Formula; Symmetry; Functional; Remark; Top optical phonon [cm-1]
Sc₄As₃Se; Pm3̄m, cubic; DFT (LDA); without LO-TO splitting; 266
Hf₂V₂N₃; Imm2, orthorhombic; DFT-PBEsol; without LO-TO splitting; 669
Mg₃La; Pm3̄m, cubic; PET-OMat-S (machine-learned potential); without LO-TO splitting; 190
Sc₃AlO; Pm3̄m, cubic; DFT-PBEsol; without LO-TO splitting; 506
Cs₂AgRhF₆; Fm3̄m, cubic; PET-MAD-S 1.6+D3(BJ) (machine-learned potential); without LO-TO splitting; 488
H; P6₃/mmc, hexagonal; rVV10; without LO-TO splitting; 4343
BeMgGe₂As₄; I4̄2m, tetragonal; DFT-PBEsol; without LO-TO splitting; 517
Na₅H₃F₂; C2/m, monoclinic; DFT-PBEsol; without LO-TO splitting; 862